First-principles data

| formula | symmetry | system | theory | remark | result |
|---|---|---|---|---|---|
| In2PAs (0 1 0) | #8 | 6.3 Å film | DFT (r2SCAN) | - | electron affinity 4.44 eV |
| Cu3AsS4 | #215 | Te_S defect, 1 in 16 | DFT-LDA | doubtful: it includes the strain energy of another functional's geometry | substitution energy 1.13 eV |
| MgCd3S3Se (0 1 0) | #8 | 10.3 Å film | DFT (PBEsol) | - | electron affinity 4.20 eV |
| beta-LiSn | - | neutral V_Sn defect (site 1 of 2), 24-atom cell, Li-rich | AM05 | doubtful: it includes the strain energy of another functional's geometry | formation energy 0.44 eV |
| V4CrCo (1 1 0) | #123 | 4.1 Å film | DFT-LDA | - | work function 4.82 eV |
| Sr4AuGa | P4/mmm | (110) surface, 5.4 Å film | DFT (r2SCAN) | - | work function 2.51 eV |
| YPd2Si (10-10) | #194 | 14.7 Å film | r2SCAN+D3(BJ)-ATM | - | work function 3.48 eV |
| Sn3S4Se2 | - | As_Se defect in a sheet, 25% As | rSCAN | doubtful | work function 6.44 eV |
| InGa3N2Sb2 (11-20) | #160 | 5.7 Å film | DFT (PBEsol) | - | electron affinity 4.46 eV |
| CsLi2H3O3 | #11 | P_O defect (site 2 of 3), 16.7% P | hybrid DFT (HSE06) | - | lattice constant a 8.206 Å; lattice constant b 5.283 Å; lattice constant c 6.725 Å; mean distance from the doped site to its nearest neighbour 1.427 Å; change in volume per atom 23.55 % |
| Al2Ga3P2As3 | Cm | - | PET-OMAD-S+D3(BJ) (machine-learned potential) | - | longitudinal speed of sound in a polycrystal 5.465 km/s; transverse speed of sound in a polycrystal 3.025 km/s; elastic Debye temperature 363.1 K |
| CsRbAuP | #40 | - | DFT (PBEsol) | - | calculated band gap 0.88 eV |